DFT results

amorphous SiO2 surface with 1.4 free OH/nm², etch step (*O)3Si(OH) + HCl(g) → (*O)2SiCl(OH) + *OH (HCl breaking the Si-O back bond), reaction site: Si, initial bonds to O: 1.62, 1.64, 1.64 and 1.66 Å, bond broken: 1.66 Å, cell area: 1.45 nm² by r²SCAN+rVV10 (remark: this method missed its lab check on barriers; one patch of a glass that a learned potential made; one site of one small amorphous model; other bonds change too; the surface is metastable, as it has a lower form) -> energy barrier from the adsorbed reactants to the transition state 1.18 eV, energy of the transition state with respect to the infinitely separated reactants 0.69 eV, backward barrier 2.21 eV, overall activation barrier ΔE‡ (largest uphill difference between any state and a subsequent one) 1.18 eV
Si(100) 2×1 with both atoms of every dimer bearing one Cl, etch step (*Si)SiCl3 + HCl(g) → *SiH + SiCl4(g) (HCl breaking the last Si-Si back bond; once the site has reacted with 2 Cl2; Ge in place of one of the site's Si neighbours), 1.18 nm^2 surface supercell by rev-vdW-DF2//r²SCAN+rVV10 (remark: r2SCAN+rVV10 missed its lab check on barriers; a barrierless path may exist; a higher saddle may lie on the way; a lower path may exist; includes the strain of a crowded layer; other bonds change too; the saddle covers only a later part of the step) -> activation barrier relative to the initial state 1.41 eV, ETS − E_separated reactants -0.03 eV